GeSiO4 (Cmmm), neutral Si vacancy, 24-atom supercell, referenced to the pure elements; r²SCAN+rVV10; defect formation energy 15.36 eV
Sc3InAlN5(010) surface (Cm), d_slab = 4.5 Å; PET-MAD-S 1.6+D3(BJ) (machine-learned potential); specific surface energy 1.44 J m-2
AuSbTe2(11-20) surface (R3m), d_slab = 8.3 Å; PBEsol; density of states within about 0.2 eV of the Fermi energy 0.589 states/eV per atom
AuBi2(111) surface (Fm-3m), d_slab = 12.3 Å; r²SCAN+D4 (remark: doubtful: it includes the strain energy of another functional's geometry); specific surface energy 0.61 J m-2
1T-TiS2 (P-3m1), neutral antisite S on the Ti sublattice, periodic cell with 27 atoms; r²SCAN+D3(BJ) (remark: doubtful: the average over energy may be far from the value at the Fermi level itself, and can even change the other way); density of states within about 0.4 eV of the Fermi energy 0.097 states/eV per atom
HfTi3Si8 (C222), neutral Ti vacancy (site 2 of 2), periodic cell with 36 atoms; r2SCAN; mean radial shift ⟨Δr⟩ of the defect's first neighbours (negative if inward) -0.031 angstrom; displacement d_max of the most displaced host atom 0.136 angstrom
BiSb3Te6, sheet; PBEsol; ionization potential (IP) 5.15 eV
CsRb (P4/mmm); PBE; density of states within about 0.2 eV of the Fermi energy 0.985 states/eV per atom
Ta3NbP4 (C2); PBE; mean bond length at the Nb site for 6-fold coordination 2.542 angstrom; mean bond length at the Ta site for 6-fold coordination 2.540 angstrom
CuPt-ordered Ga2AsSb, substitutional P on the As site, 1 in every 7 substituted; PBE (remark: doubtful: it includes the strain energy of another functional's geometry); substitution energy E_sub -0.03 eV
rhombohedral Bi (R-3m), (11-20) surface, 6.9 Å film; PBEsol; ionization potential (IP) 4.32 eV
NiAl (R-3m), Au substituting for Ni, under +1.6% of biaxial strain in the (0001) plane ({111} on the underlying cubic axes), 1 in 16; r2SCAN; density of states within about 0.4 eV of the Fermi energy 0.443 states/eV per atom